{"formula": "SNAS (Sr3Al3NbSi2O14)", "case": "temp. 600 K", "xc": "r²SCAN", "lattice thermal conductivity along the a axis within a single 100 nm grain [W/mK]": 1.6, "κL along b in a single 100 nm grain [W/mK]": 1.6, "single-grain lattice thermal conductivity κl (c axis, 100 nm grain) [W/mK]": 1.9}
{"formula": "Ca2AlTaO6", "sg": "P21/c", "case": "electrons", "xc": "r2SCAN with spin–orbit coupling", "peak relaxation-time-normalized power factor at 300 K [×10¹⁰ W/(m K² s)]": 9.5, "peak relaxation-time-normalized power factor at 600 K [×10¹⁰ W/(m K² s)]": 23, "peak relaxation-time-normalized power factor at 900 K [×10¹⁰ W/(m K² s)]": 29}
{"formula": "NbCl4", "sg": "C2/m", "case": "at 300 K", "xc": "r2SCAN+rVV10", "lattice thermal conductivity along the a axis within a single 100 nm grain [W/mK]": 0.66, "κL along b in a single 100 nm grain [W/mK]": 5.4, "single-grain lattice thermal conductivity κl (c axis, 100 nm grain) [W/mK]": 0.72}
{"formula": "molybdenum nickel boride (Mo3NiB3)", "sg": "Cmcm", "xc": "r²SCAN", "resistivity ρa at T = 300 K [μΩ cm]": 29, "b-axis resistivity at 300 K [μΩ cm]": 21, "c-axis resistivity at 300 K [μΩ cm]": 22}